DFT results

With transition-state theory on rev-vdW-DF2//r2SCAN+rVV10, we obtain for the reaction [C5H7O2]* + Ru(tmm)(CO)3 → [C5H7O2]Ru(tmm)(CO)2* + CO (Ru(tmm)(CO)3 = tricarbonyl(trimethylenemethane)ruthenium) at a full inhibitor layer of acetylacetone (enol) (bound by Hacac → C5H7O2* + ½ H2; 2.5 per nm²), less one molecule per cell, on Ru (0001), bare (cell footprint 1.57 nm², gas pressure set to 10 Pa) (remark: not checked against measurements; a higher saddle may lie on the way; from a constrained structure, not a true saddle; other bonds change too; the top may be a constrained point on the way into the layer; with estimated vibrations) a log10 of net reaction events per site per second at 150 °C, disregarding competing reactions of -1.0, a log10 of net reaction events per site per second at 250 °C, disregarding competing reactions of -0.9 and a log10 of net reaction events per site per second at 350 °C, disregarding competing reactions of -0.9.

Calculations on the reaction O-H* + ZrCl4 → O-ZrCl3* + HCl at a full inhibitor layer of butanethiol (bound by BuSH + OH* → C4H9S* + H2O; 3.3 per nm²) on non-crystalline HfO$_{2}$ with 6.7 surface OH groups per square nanometer (cell footprint 1.19 nm², gas pressure set to 10 Pa) with transition-state theory on r2SCAN+rVV10 (remark: not checked against measurements; from a constrained structure, not a true saddle; one patch of a glass that a learned potential made; the separated products may be too high; with estimated vibrations) yield a log10 of net reaction events per site per second at 150 °C, disregarding competing reactions of 3.5, a log10 of net reaction events per site per second at 250 °C, disregarding competing reactions of 4.1 and a log10 of net reaction events per site per second at 350 °C, disregarding competing reactions of 3.9.

With transition-state theory on optB88-vdW//r2SCAN+rVV10, we obtain for the reaction C2H5O* + H2 → EtOH + H* at a full inhibitor layer of ethanol (bound by EtOH + OH* → C2H5O* + H2O; 4.5 per nm²) on hydroxylated monoclinic ZrO2(-111), with 4.5 bridging OH per nm² (1.33 nm² cell, gas at 10 Pa) (remark: r2SCAN+rVV10 missed its lab check on layers' densities and losses) a log10 of net reaction events per site per second at 150 °C, disregarding competing reactions of -18.3, a log10 of net reaction events per site per second at 250 °C, disregarding competing reactions of -13.5, a log10 of net reaction events per site per second at 350 °C, disregarding competing reactions of -10.2 and a log10 of net reaction events per site per second at 450 °C, disregarding competing reactions of -7.9.

Calculations on the reaction O-H* + LaCp3 → O-La(C5H5)2* + CpH (LaCp3 = tris(cyclopentadienyl)lanthanum) at a full inhibitor layer of (dimethylamino)trimethylsilane (bound by SiMe3(NMe2) + H* → SiC3H9* + C2H7N; 2.8 per nm²) on non-crystalline SiO$_{2}$ with 4.1 surface OH groups per square nanometer (cell footprint 1.45 nm², gas pressure set to 10 Pa) with transition-state theory on r2SCAN+rVV10 (remark: not checked against measurements; a spectator ligand has slipped on or left its metal; one patch of a glass that a learned potential made; the slab has a lower form; with estimated vibrations) yield a log10 of net reaction events per site per second at 150 °C, disregarding competing reactions of -26.4, a log10 of net reaction events per site per second at 250 °C, disregarding competing reactions of -21.7 and a log10 of net reaction events per site per second at 350 °C, disregarding competing reactions of -18.5.

With transition-state theory on rev-vdW-DF2//r2SCAN+rVV10, we obtain for the reaction [C4H9S]* + RuCpEt(CO)2 → [C4H9S]Ru(C5H5)Et(CO)* + CO (RuCpEt(CO)2 = dicarbonyl(cyclopentadienyl)(ethyl)ruthenium) at a full inhibitor layer of butanethiol (bound by BuSH → C4H9S* + ½ H2; 5.6 per nm²) on TiN (100), bare (cell footprint 1.78 nm², gas pressure set to 10 Pa) (remark: not checked against measurements; from a constrained structure, not a true saddle; its electronic state is in doubt; the final products' energy is unknown; the reference layer relaxed to a lower form; with estimated vibrations) a log10 of net reaction events per site per second at 150 °C, disregarding competing reactions of -65.4, a log10 of net reaction events per site per second at 250 °C, disregarding competing reactions of -53.3 and a log10 of net reaction events per site per second at 350 °C, disregarding competing reactions of -45.1.

With transition-state theory on r2SCAN+rVV10, we obtain for the reaction Zr(NMe2)4 → Zr(NMe2)3* + NMe2* (Zr(NMe2)4 = tetrakis(dimethylamido)zirconium) at a full inhibitor layer of butanethiol (bound by BuSH → C4H9S* + ½ H2; 6.1 per nm²) on W (110), bare (cell footprint 1.48 nm², gas pressure set to 10 Pa) (remark: not checked against measurements; a surface atom is drawn up, over an unknown barrier; from a constrained structure, not a true saddle; the final products' energy is unknown; with estimated vibrations) a log10 of net reaction events per site per second at 150 °C, disregarding competing reactions of -102.2, a log10 of net reaction events per site per second at 250 °C, disregarding competing reactions of -84.0 and a log10 of net reaction events per site per second at 350 °C, disregarding competing reactions of -71.5.

With transition-state theory on rev-vdW-DF2//r2SCAN+rVV10, we obtain for the reaction [C4H9O3P]* + HfCl4 → Cl* + [C4H9O3P]HfCl3* at a full inhibitor layer of butylphosphonic acid (bound by BuPO3H2 → PC4H10O3* + H*; 2.8 per nm²), less one molecule per cell, on native oxide of Co metal (wurtzite CoO(0001) model, 5.7 bridging OH groups per nm²) (cell footprint 1.40 nm², gas pressure set to 10 Pa) (remark: not checked against measurements; from a constrained structure, not a true saddle; the product can fall back, so it assumes a further step that takes 1 s; this method nearly closes the oxide's gap; with estimated vibrations) a log10 of net reaction events per site per second at 150 °C, disregarding competing reactions of -8.8, a log10 of net reaction events per site per second at 250 °C, disregarding competing reactions of -6.9 and a log10 of net reaction events per site per second at 350 °C, disregarding competing reactions of -5.6.

With transition-state theory on optB88-vdW//r2SCAN+rVV10, we obtain for the reaction [C2H5S]* + HfCl4 → Cl* + [C2H5S]HfCl3 at a full inhibitor layer of diethyl disulfide (bound by Et2S2 → 2 C2H5S*; 2.7 per nm²) on Cu (111), bare (cell footprint 1.48 nm², gas pressure set to 10 Pa) (remark: not checked against measurements; from a constrained structure, not a true saddle; the products lie above the transition state; the separated products may be too high; the top may be a constrained point on the way into the layer; with estimated vibrations) a log10 of net reaction events per site per second at 150 °C, disregarding competing reactions of -2.8, a log10 of net reaction events per site per second at 250 °C, disregarding competing reactions of -1.1 and a log10 of net reaction events per site per second at 350 °C, disregarding competing reactions of 0.0.

Calculations on the reaction MoO2Cl2 → MoO2Cl* + Cl* at a full inhibitor layer of benzenethiol (bound by PhSH → C6H5S* + ½ H2; 2.0 per nm²), less one molecule per cell, on bare Mo(110) (1.54 nm² cell, gas at 10 Pa) with transition-state theory on r2SCAN+rVV10 (remark: not checked against measurements; an upper limit; with estimated vibrations) yield a log10 of net reaction events per site per second at 250 °C, disregarding competing reactions of 4.2, a log10 of net reaction events per site per second at 400 °C, disregarding competing reactions of 4.2 and a log10 of net reaction events per site per second at 550 °C, disregarding competing reactions of 4.1.

With transition-state theory on r2SCAN+rVV10, we obtain for the reaction Ru(dmbd)(CO)2* + H2 → Ru(dmbd)(CO)(H2)* + CO on Si(100)-(2×1), with one H on each dimer atom, carrying the product of Ru(dmbd)(CO)3 → Ru(dmbd)(CO)2* + CO (cell footprint 1.18 nm², gas pressure set to 10 Pa) (remark: not checked against measurements; other bonds change too) a log10 of net reaction events per site per second at 150 °C, disregarding competing reactions of -18.5, a log10 of net reaction events per site per second at 250 °C, disregarding competing reactions of -14.1, a log10 of net reaction events per site per second at 350 °C, disregarding competing reactions of -11.1 and a log10 of net reaction events per site per second at 450 °C, disregarding competing reactions of -8.9.

With transition-state theory on r2SCAN+rVV10, we obtain for the reaction RuCp2 → C10H9Ru* + H* (by C-H scission, and then H2O leaves to the gas, taking the surface's OH with it; RuCp2 = bis(cyclopentadienyl)ruthenium) on model native oxide of Mo: a-MoO$_{3}$, 4.1 OH nm⁻² (cell footprint 1.46 nm², gas pressure set to 10 Pa) (remark: this method missed its lab check on sticking probabilities; a lower path may exist; a spin crossing wasn't calculated; a structure isn't fully relaxed; an electron probably moves on adsorption; an upper limit; from a constrained structure, not a true saddle; its electronic state is in doubt; one patch of a glass that a learned potential made; the adsorbed molecule is an ion; the path was followed in a higher electronic state; with estimated vibrations) a log10 of net reaction events per site per second at 150 °C, disregarding competing reactions of -5.8, a log10 of net reaction events per site per second at 250 °C, disregarding competing reactions of -4.3, a log10 of net reaction events per site per second at 350 °C, disregarding competing reactions of -3.6 and a log10 of net reaction events per site per second at 450 °C, disregarding competing reactions of -3.0.

Calculations on the reaction Ru(acac)2(CO)2 → RuC12H14O6* (in which the surface's Si-N bond parts; Ru(acac)2(CO)2 = bis(acetylacetonato)dicarbonylruthenium) on amorphous Si$_{3}$N$_{4}$ surface with 4.3 NH$_{2}$ nm⁻² and 4.3 NH nm⁻² (cell footprint 2.33 nm², gas pressure set to 10 Pa) with transition-state theory on HSE06-D3(BJ)//r2SCAN+rVV10 (remark: r2SCAN+rVV10 missed its lab check on sticking probabilities; its edge-sharing tetrahedra may be unusually reactive; one patch of a glass that a learned potential made; the product can fall back, so it assumes a further step that takes 1 s; the slab has a lower form) yield a log10 of net reaction events per site per second at 150 °C, disregarding competing reactions of -8.5, a log10 of net reaction events per site per second at 250 °C, disregarding competing reactions of -9.8, a log10 of net reaction events per site per second at 350 °C, disregarding competing reactions of -10.9 and a log10 of net reaction events per site per second at 450 °C, disregarding competing reactions of -11.6.

Calculations on the reaction C4H10O3P* + H2 → BuPO3H2 + H* at a full inhibitor layer of butylphosphonic acid (bound by BuPO3H2 → PC4H10O3* + H*; 3.8 per nm²) on bare C54-TiSi2(001) (1.57 nm² cell, gas at 10 Pa) with transition-state theory on optB88-vdW//r2SCAN+rVV10 (remark: r2SCAN+rVV10 missed its lab check on layers' densities and losses; a higher saddle may lie on the way; may be too slow, as its settled product isn't used; the loss may only thin the layer; the slab has a lower form) yield a log10 of net reaction events per site per second at 150 °C, disregarding competing reactions of -36.9, a log10 of net reaction events per site per second at 250 °C, disregarding competing reactions of -27.8, a log10 of net reaction events per site per second at 350 °C, disregarding competing reactions of -21.6 and a log10 of net reaction events per site per second at 450 °C, disregarding competing reactions of -17.2.